Computed values

Within r2SCAN+U, FeLi₄O₆Zr (C2) is found to have an E(VB) − E(VB−1) in the spin channel of the valence-band maximum of 0.90 eV.